Calculated properties

PET-OMat-S (machine-learned potential) predicts that WMoN2 [P63/mmc] has a shear modulus (Hill average) of 200.6 GPa, a Young's modulus (Hill average) of 511.2 GPa, an elastic constant C11 of 617.5 GPa, an elastic constant C12 of 267.4 GPa, an elastic constant C13 of 223.9 GPa and an elastic constant C33 of 739.1 GPa.
PBEsol predicts that VTaC2 (110) [P4/mmm, tetragonal] (4.4 Å film) has a density of states within about 0.2 eV of the Fermi level of 0.496 states/eV per atom.
LDA predicts that SnSiO4 (100) [P-421m, tetragonal] (4.5 Å film) has an electron affinity of 5.75 eV.
PET-OMAD-S (machine-learned potential) predicts that SiC3 [P-4m2, tetragonal] has a volume of 7.9 Å³ per atom.
PBEsol gives a neutral Pd vacancy (site 1 of 2) in Pt3PdSi2 [Amm2] (36-atom cell) a mean outward shift of the defect site's first shell of neighbours of -0.013 Å and a largest shift of a host atom of 0.099 Å.
PBEsol predicts that Mn substituting for Ti in HfTiC2 [P4/mmm] (25% Mn) has a spin polarisation near the Fermi level of -1.60 %, a net spin moment of the cell of 2.563 μB and a largest spin moment on one atom of 2.374 μB.
LDA predicts that NaCl-type rubidium bromide (110) (9.7 Å film) has an ionization potential of 5.34 eV.
PBE0@PBE predicts that InGaSSe [R3m, rhombohedral] has a computed smallest direct gap of 1.931 eV.